MACE-MPA-0 (machine-learned potential) gives the neutral Li$_{i}$ defect in Hg$_2$CdMgSe$_4$ [#156] (32-atom simulation cell, with respect to the elemental phases) a formation energy E$_f$ of -0.9 eV. DFT-LDA gives a (10$\bar{1}$0) slab of Sn$_2$Al$_3$CoSc$_3$ [#189] (18.0 Å thick film) a density of states within about 0.2 eV of the Fermi energy of 0.432 states/eV per atom.